Simulation summary

With PBE, we obtain for H(O) in sapphire (alumina) (1 in every 24 substituted) an a of 4.819 Å, a unit-cell edge length c of 13.26 Å, an average bond length at the dopant site (4 nearest neighbors) of 1.992 Å and a relative change in volume per atom of 1.006 %.